Computed values

When CaPb4TeSe4 [I4/m] is calculated with PBEsol, the mixing energy relative to CaPb4Te5 and CaPb4Se5 in the I4/m structure is 15.28 meV/atom.